| Formula | Space group | Theory | Remark | Energy of mixing ΔE_mix (reference states: YCuO2 and GaCuO2, both in space group P63/mmc) [meV per atom] |
|---|---|---|---|---|
| yttrium gallium copper oxide (YGaCu2O4) | #44 | SOGGA11 | doubtful: it includes the strain energy of another functional's geometry | 83.99 |